First-principles data

We ran PET-OMat-S (machine-learned potential) on CoMo5Ta6 in Immm and found that its bulk modulus is 219 GPa.
When AgSr2 in C2/m is calculated with DFT (PBEsol), the bulk modulus is 19 GPa.
We ran DFT (PBEsol) on Al4Ga2AuLa in P4/mmm and found that its bulk modulus is 90 GPa.
When SrRbCl3 in P4/mbm is calculated with DFT (PBEsol), the bulk modulus is 23 GPa.
We ran PET-OMAD-S (machine-learned potential) on Pt3SrSi2 in P6/mmm and found that its bulk modulus is 145 GPa.
We ran DFT (PBEsol) on AlRuTi4N2 in P-6m2 and found that its bulk modulus is 199 GPa.
We ran DFT (PBEsol) on Ta2ZrHfSi2 in I4mm and found that its bulk modulus is 168 GPa.
We ran PET-OMAD-S (machine-learned potential) on Zn2HfSc in Fm-3m and found that its bulk modulus is 96 GPa.
We ran PET-MAD-S 1.6 (machine-learned potential) on Sc5Ru4Au in P4/mmm and found that its bulk modulus is 124 GPa.
When CdMgS2 in P-4m2 is calculated with PET-OMat-S (machine-learned potential), the bulk modulus is 54 GPa.
We ran PET-OMAD-S+D3(BJ) (machine-learned potential) on SnAg2S2Te in Cmc2_1 and found that its bulk modulus is 56 GPa.
We ran EAM (force field) on Pd2PtFe9 in P-3m1 and found that its bulk modulus is 145 GPa.
We ran SevenNet-0 (machine-learned potential) on Ag2BiO4 in I41/a and found that its bulk modulus is 99 GPa.
We ran SevenNet-0 (machine-learned potential) on InAg3La3 in P-1 and found that its bulk modulus is 50 GPa.
When GaAl3NPAs2 in Cm is calculated with DFT (r2SCAN), the bulk modulus is 99 GPa.
We ran hybrid DFT (HSE06) on Al3PtCa in Fmm2 and found that its bulk modulus is 83 GPa.
When GaZn2AlNi3 in C2/m is calculated with MACE-MPA-0 (machine-learned potential), the bulk modulus is 126 GPa.
When ZnCoRhTa in I-4m2 is calculated with PET-OMat-S (machine-learned potential), the bulk modulus is 208 GPa.
We ran MACE-MPA-0 (machine-learned potential) on In4Hf3O12 in P1 and found that its bulk modulus is 178 GPa.
When Au7PtTi in Imm2 is calculated with EAM (force field), the bulk modulus is 154 GPa.
When Zn2Ir3Fe in Cmmm is calculated with DFT (PBEsol), the bulk modulus is 248 GPa.
When Ga2S5 in C2/m is calculated with rev-vdW-DF2, the bulk modulus is 24 GPa.
We ran DFT (PBEsol) on GaCuZnBeS4 in I-4 and found that its bulk modulus is 88 GPa.
When Pt2Nb3Ti3 in R32 is calculated with MACE-MPA-0 (machine-learned potential), the bulk modulus is 205 GPa.